Simulation summary

CoH(PF3)4 + CH3 → Co(PF3)4 + CH4 (abstraction, gas phase); ωB97X-D3(BJ); reacting Co-H bond length in reactant 1 1.48 Å; Mayer bond index for the Co-H bond that reacts in the first reactant 0.64; q(Co) (Hirshfeld, reactant 1) -0.29 e